Calculated properties

GdSBr (space group P4/nmm) / TASK / net magnetic moment 2.33 μB/atom
gahnite (zinc aluminate), uniaxially strained by +1% along [110] / PBEsol / mean electron effective mass 0.34 m_e
Zn2In2S5 (space group R3m), -2.25% biaxial strain parallel to (11-20) / HSE06+D3 / computed smallest direct gap 1.224 eV / energy relative to the unstrained cell 6.687 meV/atom / mean in-plane stress, positive in tension -2.270 GPa; vs observed: unstrained Zn2In2S5 (IIIa, R3m): band gap = 2.7 eV (300 K, direct, E perpendicular to c, absorption)
V5CrRu4 (space group P4/mmm) / r2SCAN+rVV10 / computed band gap 0.00 eV
Cu2In2O2SSe (space group P4mm), at the lattice parameters of Cu2Bi2O2SSe / r2SCAN+D4 / density of states within about 0.2 eV of the Fermi level 0.251 states/eV per atom
C3H5NS2 (space group P-1), 6 GPa / HSE06+D3 / longest distance from S to its first shell of neighbours 1.790 Å / change in volume -22.56 %
Ge4Si7C (space group P3m1) / PBEsol / volume 19.4 Å³/atom
MgCd2Zn2O5 (space group C2221) / PBEsol / volume 13.5 Å³/atom